Calculated properties

Crystal & Space group & System & Theory & Remark & Result \\
\hline
the third transition state in the aqueous cleavage of the Sn-O bond of Sn(CH3)(OH)2-OSn(OH)2CH3 (a cluster model of a tin-oxo resist) by HF2⁻ with NH4⁺ & - & 3 further explicit waters, etchant at 1 mol/L, its parts already together, a path on which the metal first binds the new group; at this point: 2 H transfers & ωB97M-V/SMD//B3LYP-D4 & - & Sn-O Wiberg bond order (bond to the leaving group) 0.47 \\
gaseous WCl5(OMe2) & - & name: pentachloro(dimethyl ether)tungsten & G0W0@ωB97X-D3(BJ)//ωB97X-D3(BJ) & not checked against measurements & binding energy of occupied level 1 counted down from the HOMO, degenerate levels counted once 8.3 eV; binding energy of occupied level 2 counted down from the HOMO, degenerate levels counted once 10.6 eV; binding energy of occupied level 3 counted down from the HOMO, degenerate levels counted once 11.1 eV; binding energy of occupied level 4 counted down from the HOMO, degenerate levels counted once 11.3 eV; binding energy of occupied level 5 counted down from the HOMO, degenerate levels counted once 11.9 eV; binding energy of occupied level 6 counted down from the HOMO, degenerate levels counted once 11.9 eV \\
Si4O5N2 on Si(001) & - & N atom (bonded to 3 Si at 1.74 to 1.82 Å; 3.5 Å from the defect's centre; 1.9 Å into the amorphous Si4O5N2 from the interface) at a Si dangling bond (backed by three Si, a centre of the Pb family) with P in place of the Si (charge 0; 0.9 Å into the Si from the interface) in a stack & r2SCAN ΔSCF on HSE06 geometries & atoms' shifts narrowly missed their lab check; one small model of the interface & E$_{B}$(N 1s, with defect) − E$_{B}$(N 1s, same atom without defect) 0.10 eV \\
water-induced Si–O bond scission of Si(OH)$_{3}$-OH in aqueous medium & - & no further explicit waters, etchant at 1 mol/L, associative path & ωB97M-V/SMD//B3LYP-D4 & this method missed its lab check; the change with temperature is unreliable & ΔG‡(80 °C, largest rise from reactants or any earlier minimum) 145.7 kJ mol⁻¹; base-10 logarithm of the per-bond Eyring rate (s⁻¹) in neat water at 80 °C -8.7; ΔG‡(160 °C, largest rise from reactants or any earlier minimum) 154.5 kJ mol⁻¹; base-10 logarithm of the per-bond Eyring rate (s⁻¹) in neat water at 160 °C -5.7 \\
ZrHfO$_{4}$ & #7 & $\mathrm{Y_{Zr}}$-$\mathrm{Y_{Zr}}$ associate, polar orthorhombic phase, Hf and Zr in alternate (001) planes, charge -1, spin 1/2, about C1 symmetry, nucleus: O with 2 Hf at 2.10 to 2.17 Å, 1 O at 2.38 Å and 1 Y at 2.40 Å, with the most spin & r2SCAN on HSE06 geometries & this charge is never the stable one & quadrupolar coupling constant χ of oxygen-17 -9.79 MHz; N↑ − N↓ in the atom's Voronoi cell 0.591 electrons \\
hydroxylated rutile SnO$_{2}$(110) with 4.7 terminal and 4.7 bridging OH groups per nm² & - & reaction O-H* + O-GaEt2* → (O)2GaEt* + C2H6 (later ligand exchange; following O-H* + GaEt3 → O-GaEt2* + C2H6; the grafted Ga is bonded to one O and one OH of the surface), 1.29 nm² cell & r2SCAN+rVV10 & not checked against measurements; other bonds change too; sensitive to the slab's thickness & energy of reaction to the separated products 0.65 eV; energy change of reaction up to the adsorbed products 0.53 eV; energy required to desorb the gaseous product 0.12 eV \\
amorphous Hf2Si2O5N2 & - & one triplet O2 molecule & r2SCAN+rVV10 & not checked against measurements; a learned potential made the glass; the search can miss sites where the gas takes an electron or reacts; for the intact gas, which may also react with the glass; may be too low, as a cell with no path isn't counted; in some cells what the saddle joins is unconfirmed, or the gas is partly an ion, which semilocal DFT favours, or some of the gas's spin passes to the glass, or the top is approximate, as no saddle converged & energy barrier for permeation from the gas phase to the highest saddle point on the most favourable path through the glass, median across 4 simulation cells 2.32 eV; permeation barrier including zero-point energy, from the gas phase to the top of the easiest path through the glass (median over 4 cells) 2.38 eV; median migration energy E$_{m}$ of 4 model cells (deepest site to the peak of the lowest-barrier path across the glass) 2.54 eV; zero-point-corrected migration barrier (maximum along the most favorable pathway through the glass, referenced to the deepest site, median of 4 simulation cells) 2.56 eV \\
In-Ga-O in the amorphous phase (In:Ga at. ratio 3:1) & - & O atom (bonded to 1 In and 2 Ga; 3.98 Å from the defect) at interstitial H (charge -1; as H on metal; nearest metals In at 1.8 Å, In at 2.3 Å, Ga at 2.4 Å, Ga at 2.6 Å and Ga at 2.9 Å) & r2SCAN & such values missed their lab check; a learned potential made the glass; it may ionize in a larger cell; usually not the lowest form at this charge & ¹⁷O quadrupolar coupling constant C_Q 4.07 MHz; quadrupolar asymmetry parameter η$_{Q}$ 0.73 \\
monoclinic (P21/c) Hf0.25Zr0.75O2 with Gd on 6.25% of the cation sites and compensating vacancies on 1.56% of the O sites & - & stress-free, one quasi-random Zr23Hf7Gd2O63 cell & HSE06 on r2SCAN+rVV10 geometries & not checked against measurements; 4f levels left out & theoretical band-gap energy (counting any defect levels) 5.25 eV \\
amorphous In-Ga-Zn oxide (In:Ga:Zn = 2:1:3) & - & In atom (with a share of the trapped electrons; neighbours O at 2.09, 2.13, 2.30 and 2.39 Å; nearest metal Zn at 2.49 Å; 4.04 Å from the defect) at interstitial H (charge -1; as a hydroxyl; nearest metals In at 2.3 Å, In at 2.5 Å, Zn at 2.5 Å, Zn at 2.6 Å and Zn at 2.7 Å) & r2SCAN & such values missed their lab check, which had only other elements; a learned potential made the glass; metals trap two of the electrons, and in HSE06 such forms are almost never as stable as charge +1 & ¹¹⁵In nuclear quadrupole coupling constant (C_Q) -470 MHz; quadrupolar asymmetry parameter η$_{Q}$ 0.12 \\
diffusion of the interstitial B along the (211) twin boundary in C11b MoSi2 & - & - & r2SCAN & not checked against measurements; some host atoms leave their sites in the lowest form & migration energy along [1$\bar{2}$0] 1.18 eV; migration energy along [21$\bar{5}$] 1.18 eV; minimum migration barrier over directions, relative to the bulk value -0.97 eV; migration barrier in the easiest direction minus the bulk's, plus the segregation energy -2.17 eV \\
gaseous TaCl4(NHMe) & - & name: tetrachloro(methylamido)tantalum & G0W0@ωB97X-D3(BJ)//ωB97X-D3(BJ) & not checked against measurements & binding energy of occupied level 1 counted down from the HOMO, degenerate levels counted once 10.4 eV; binding energy of occupied level 2 counted down from the HOMO, degenerate levels counted once 11.1 eV; binding energy of occupied level 3 counted down from the HOMO, degenerate levels counted once 11.3 eV; binding energy of occupied level 4 counted down from the HOMO, degenerate levels counted once 11.6 eV; binding energy of occupied level 5 counted down from the HOMO, degenerate levels counted once 12.2 eV; binding energy of occupied level 6 counted down from the HOMO, degenerate levels counted once 12.5 eV \\
an intermediate of the gas-phase reaction Ru(cyclo[CHCHCHCHN])(EtCp) + Si(NH2)4 → Ru(cyclo[CHCHCHCHN])(NH2) + Si(NH2)3(cyclo[C(CH2CH3)CHCHCHCH]) & - & singlet, with both the old and the new bonds; second reactant: a molecular model of an amino group; surface modeled: silicon nitride & ωB97X-D3(BJ) & - & S − S(separated reactants) at 298 K and 1 bar -207.2 J/(mol K); Ru–N distance for the extra bond between the two reactants 2.10 Å; Mayer bond order for the additional inter-reactant Ru-N bond 0.55; net charge of the first reactant fragment from Hirshfeld population analysis 0.01 e \\
In-Zn-O in the amorphous phase (In:Zn at. ratio 2:1) & - & Zn atom (bonded to 4 O; 2.61 Å from the defect) at interstitial H (charge -1; as a hydroxyl; nearest metals In at 2.4 Å, In at 2.5 Å, Zn at 2.6 Å, In at 2.7 Å and In at 2.8 Å) & r2SCAN & not checked against measurements; a learned potential made the glass; it may ionize in a larger cell; metals trap two of the electrons, and in HSE06 such forms are almost never as stable as charge +1; includes a lasting rearrangement of the glass; without the cell's charged background, about 0.2 eV higher per unit of positive charge; with the core hole its sign may differ & ΔE$_{B}$(Zn 1s, initial state) with respect to the pristine-film Zn average -0.04 eV; initial-state Zn 1s core-level shift (CLS) from the same atom's binding energy in the pristine structure -0.13 eV \\
GaN & - & $\mathrm{As_{N}}$-$\mathrm{Mg_{Ga}}$ associate, charge 0, spin 1/2, about C3v symmetry, nucleus: Ga with 4 N at 1.93 to 2.00 Å, 4.88 Å from the atom with the most spin, mean of 3 alike & PBEsol on HSE06 geometries & - & nuclear quadrupole coupling constant (NQCC) of gallium-69 11.1 MHz; N↑ − N↓ in the atom's Voronoi cell 0.005 electrons \\
hexagonal ZnO (P63mc) with V substituting for 2.78% of the Zn atoms (1.2×10²¹ cm⁻³) & - & periodic array of neutral dopants, at the undoped r2SCAN lattice, no spin-orbit coupling & r2SCAN & the same calculation in HSE06 missed its lab check & E$_{F}$ − E$_{V}$ 2.443 eV; absorption-edge blueshift 1.345 eV; optical (conductivity) effective mass of electrons 0.479 m0; Drude plasma frequency 1.84 eV \\
pristine Si(100) in the p(2×2) asymmetric-dimer structure & - & band of the antisymmetric deformation of CH3 bonded to C (mixed with the antisymmetric deformation of CH3 bonded to N; scissor of CH2 bonded to C and N; 8 modes per cell) at the reacting site after the step Hf(NEtMe)4 → Hf(NEtMe)3* + NEtMe*, 1.2 nm² cell & rev-vdW-DF2 & not checked against measurements; the product may have lower forms & IR intensity per cell with the field normal to the surface 1.3 km/mol \\
MoP & #187 & W in solid solution, rich limits set by the pure elements or spontaneous vacancies, ignoring other compounds & RPBE on r2SCAN geometries & not checked against measurements; this route is in doubt & equilibrium activation energy for diffusion by the interstitial mechanism, relative to its most stable site (Mo-rich limit) 7.77 eV; equilibrium activation energy for diffusion by the interstitial mechanism, relative to its most stable site (P-rich limit) 9.03 eV \\
anatase TiO$_{2}$(001) fluorinated with 4.7 terminal F nm⁻², with 1.6 O nm⁻² each exchanged for 2 F & - & 1.28 nm² cell & rev-vdW-DF2//r2SCAN+rVV10 & a rebuilt layer, which a real surface needn't reach & vacuum level shift relative to the unmodified surface, referenced to the electrostatic potential deep in the slab 0.08 eV \\
SiO$_{2}$-on-Si$_{3}$N$_{4}$ structure & - & Si atom (bonded to 3 N at 1.76 to 2.03 Å; 3.7 Å from the defect's centre; 5.4 Å into the amorphous Si3N4 from the other interface) at an N vacancy (charge -3; 5.8 Å into the amorphous Si3N4 from the interface) in a stack & HSE06 ΔSCF & atoms' shifts narrowly missed their lab check; one small model of the interface; atoms move off their sites; a lower structure may be missing; the frozen core made Si's shifts 12% too large in test molecules & ΔE$_{B}$(Si 2p) referenced to the average line position inside the a-Si$_{3}$N$_{4}$ layer without the defect -2.89 eV \\
product complex of the gas-phase protolysis Ir(EtCp)(CO)2 + HI → IrI(CO)2 + EtCpH & - & singlet; EtCpH: 1-ethylcyclopentadiene & ωB97M-V//ωB97X-D3(BJ) & not checked against measurements & ΔH(298 K) relative to separated reactants -59.8 kJ mol⁻¹ \\
4H-SiC & - & pair made of a substitutional vanadium impurity at the silicon site and a vacant silicon site, on the hexagonal site of Si and the quasi-cubic site of Si, net spin 1 μB at charge -2 and 0 μB at charge -3 & HISS + one-dimensional multiphonon theory with HSE06 coupling & the spin is unsure; a lower electronic state was found; may be a broken-symmetry spin state; such values missed their lab check badly, and real capture can be far faster & σ$_{n}$(T = 300 K) for direct multiphonon capture of an electron at a defect of charge -2 9.6e-22 cm² \\
Mo interstitial in a-As$_{2}$Se$_{3}$ & - & charge +2, Fermi level at mid-gap, mean over cells' lowest sites & PBEsol on r2SCAN geometries & not checked against measurements; a learned potential made the glass; the guest binds to a flaw of the glass in some cells & insertion energy relative to bulk Mo -0.03 eV; solution energy (atomic Mo reference) -7.14 eV \\
one Ar atom on free-standing graphene with a trivacancy & - & - & HSE06-D3(BJ) on r2SCAN+rVV10 geometries & r2SCAN+rVV10 missed its lab check on the few such cases measured; assumes that the spin changes freely; partly strain, at r2SCAN+rVV10's lattice constant & penetration barrier relative to the physisorption minimum 4.75 eV \\